DFT results

HSE06+D3 predicts that H (I4/mmm) (at 3 GPa) (remark: doubtful: two programs disagree under rVV10) has a c of 3.693 Å, a mean NN distance of 0.742 Å, a shortest H nearest-neighbour distance of 0.742 Å, a d_max from H to its first coordination shell of 0.742 Å and a volume strain ε_V of -34.25 %.
GGA-PBEsol gives B3N2P (I-4m2) (+3% uniaxial strain along [100]) a c of 11.77 Å, a volumetric mass density of 3.259 g/cm3, a mean NN distance of 1.672 Å, a shortest P nearest-neighbour distance of 1.863 Å, a d_max from P to its first coordination shell of 1.884 Å and an average Poisson strain of -0.412 %.